| Compound | Space group | System | Method | Remark | Result |
|---|---|---|---|---|---|
| perovskite SrTiO3 with 4 Ca for Sr in 8 formula units | - | one quasi-random cell, (110) film at -2% biaxial strain, space group Pm, pseudocubic axes a ≤ b | LDA | the same calculation in r2SCAN+rVV10 missed its lab check; the perovskite cell's tilts and polarity may come from its cation order; for one orientation of the dopants; the cell is polar, so this may be a frozen ferroelectric's response; r2SCAN+rVV10 missed a lab check of how strain shifts anatase's soft mode; omits the quantum motion that keeps real SrTiO3 non-polar | soft-mode frequency along a 61 cm-1; soft-mode frequency along b 61 cm-1; soft-mode frequency along c 123 cm-1; soft-mode share of the ionic permittivity along a 0.13; soft-mode share of the ionic permittivity along b 0.18; soft-mode share of the ionic permittivity along c 0.10 |
| monoclinic HfO2 | P21/c, #14 | Vac_Hf, charge -3, spin 1/2, about C1 symmetry, nucleus: Hf with 7 O at 1.91 to 2.30 Å, 2.09 Å from the atom with the most spin | DD-PBE0 on HSE06 geometries | this charge is never the stable one; the isotropic part lacks core polarization | isotropic ¹⁷⁷Hf hyperfine coupling a -18.8 MHz; axial ¹⁷⁷Hf hyperfine coupling b (A∥ = a + 2b) 1.17 MHz |
| wurtzite AlN doped with 16.7% Y on the cation sites | - | (0001) epitaxial film, biaxial strain of -3%, alloy modelled by one Al40Y8N48 SQS, spatially uniform P reversal passing through hexagonal BN-like layers | r2SCAN+rVV10 | - | volume per cation site (at the transition state) 22.84 Å³; c/a ratio (at the transition state) 1.725; theoretical band gap (at the transition state) 2.64 eV |
| HfO2 (polar orthorhombic Pca2₁) doped with Fe on 12.5% of the cation sublattice and charge-balanced by vacancies on 3.12% of O sites | - | zero stress, single Hf28Fe4O62 SQS, homogeneous polarization switching via the tetragonal phase | HSE06 on r2SCAN+rVV10 geometries | - | theoretical band gap (at the transition state) 3.76 eV |
| gas-phase dissociative electron attachment e⁻ + InMe2(CF3) → InMe2⁻ + CF3 | - | - | ωB97M-V//ωB97X-D3(BJ) | not checked against measurements | thermochemical threshold energy at 0 K 1.67 eV |
| Cl atom loss from gaseous TeCl2 to form TeCl | - | - | CCSD(T)//ωB97X-D3(BJ) | not checked against measurements | bond dissociation energy at 0 K 2.50 eV |
| wurtzite Al0.75Sc0.25N with Hf on 8.33% of the cation sites and C on 8.33% of the anion sites | - | stress-free, one quasi-random Al32Sc12Hf4C4N44 cell, single domain | HSE | not checked against measurements | elastic constant C11 312 GPa; elastic constant C12 156 GPa; elastic constant C13 130 GPa; elastic constant C33 225 GPa; elastic constant C44 110 GPa |
| surface reaction SiCl2OCH(CH3)2(ads) → SiClOCH(CH3)2(ads) + Cl(ads) on C49-TiSi2(021) with Si termination (lattice parameters a < c < b) | - | - | optB88-vdW//rev-vdW-DF2 | the same calculation in rev-vdW-DF2 missed its lab check; the barrier may be too low, as DFT didn't follow the whole path | activation barrier from the adsorbed reactant 0.44 eV |
| single Cu adatom on a single pseudomorphic layer of Mo on Ru(0001) | - | - | RPBE | the same calculation in r2SCAN+rVV10 missed its lab check on metal adatoms; the added element's arrangement is assumed | adsorption energy from the free atom (negative if bound) -3.074 eV |
| Co | Fm-3m, #225 | suspended (111)-oriented film, 1.8 nm in thickness,, 9 monolayers, 300 K, transport along [10-1] | GGA-PBEsol | not checked against measurements; a lower magnetic state may have been missed | ballistic conductance per width (Fermi level shifted by -0.2 eV) 27.7 G₀/nm; ballistic conductance per width (Fermi level shifted by -0.1 eV) 28.5 G₀/nm; ballistic conductance per width (Fermi level shifted by +0.1 eV) 31.3 G₀/nm; ballistic conductance per width (Fermi level shifted by +0.2 eV) 32.4 G₀/nm |
| a-InZnO (In:Zn = 1:1) | - | O atom (neighbours Zn at 1.90 Å (which has 4 O), In at 2.10 Å (5 O), In at 2.12 Å (6 O); 2.37 Å from the defect) at interstitial H (charge -1; as H on metal; nearest metals In at 1.8 Å, In at 2.0 Å, In at 2.9 Å, In at 2.9 Å and In at 3.0 Å) | r²SCAN | not checked against measurements; a learned potential made the glass; usually not the lowest form at this charge; without the cell's charged background, about 0.2 eV higher per unit of positive charge; with the core hole its sign may differ | initial-state O 1s binding-energy shift (relative to its element's mean in the defect-free film) -0.63 eV; initial-state O 1s binding-energy shift (relative to the same atom without the defect) -0.26 eV |
| hydrogen-covered Si0.75Ge0.25 (001) surface with 2×1 periodicity, apart from the reaction site, with in-plane lattice constrained to silicon (ε = −1.0%) | - | reaction Cl* + H* → HCl(g) (recombinative desorption) at the two atoms of one dimer (Si-Cl and Si-H), surface cell area 2.36 nm² | HSE06-D3(BJ)//r2SCAN+rVV10 | not checked against measurements; one random arrangement of the alloy | reaction energy (to the separated products) 2.98 eV; reaction energy (to the adsorbed products, before desorption) 2.70 eV; desorption energy of the gaseous product 0.29 eV |